Within r²SCAN, the C-O interstitial pair in molybdenum (space group Im-3m) (108-site supercell) (remark: not checked against measurements; the interaction reaches far, so further shells and periodic images may matter) is found to have a binding energy (of the most stable configuration found, positive if they attract) of 0.466 eV.
Within r²SCAN, the Co_Cu–Co_Cu defect pair in copper (space group Fm-3m) (108-site supercell, 3.58 Å apart, on lattice sites 3.57 Å apart, sharing 4 host neighbours, parallel moments) (remark: this method missed its lab check on indium's pairs in Cu and Ag; a lower filling of the d orbitals may be missing) is found to have a binding energy (positive if they attract) of 0.019 eV.
The interstitial-substitutional O-S pair (S on the Ru site) in ruthenium (space group P63/mmc) (96-site supercell, 4.13 Å apart, sharing 1 host neighbour, O beside 4 Ru) was studied in r²SCAN (remark: not checked against measurements; the interaction reaches far, so further shells and periodic images may matter), where its binding energy (positive if they attract) equals 0.770 eV.
Within RPBE on rescaled r2SCAN geometries, the substitutional-interstitial Cu-C pair (Cu on the Rh site) in rhodium metal (space group Fm-3m) (108-site supercell, 3.32 Å apart, sharing 3 host neighbours, C beside 6 Rh) (remark: not checked against measurements) is found to have a binding energy (positive if they attract) of 0.141 eV.